Computed values

When La₅Pb₃Sb (space group P6₃/mcm) is calculated with hybrid DFT (HSE06), the mean density of states in a window of roughly ±0.4 eV centred on E_F is 0.497 states/eV per atom.